Calculated properties

Q: What does r2SCAN (on a learned potential's structures, which DFT didn't relax again where its forces were small, with any size correction from that potential's own relaxations) give for Sr6SnO8 [Fm-3m]?
A: The E_m(V_O) along the lowest-barrier path is 1.42 eV.